DFT results

1. rhombohedral Ca2Au17(10-10) surface (space group R-3m): r2SCAN surface energy per unit area 0.8 J/m2
2. CaMg2P2 (space group P-3m1), (0001) surface: r2SCAN+rVV10 surface energy per unit area 0.9 J/m2
3. rhombohedral ZnAlAsS(01-18) surface (space group R3m): r2SCAN surface energy per unit area 0.7 J/m2
4. 2H-plumbous iodide(0001) surface: r2SCAN+rVV10 surface energy per unit area 0.1 J/m2